First-principles data

Ag3Cu2NiSn2 [R3m], external pressure of 16 GPa; DFT-LDA; mean atomic volume 14 Å³ per atom
Zr7TaSi8 [Cm]; TM (remark: doubtful: it includes the strain energy of another functional's geometry); E_f -1.0 eV atom⁻¹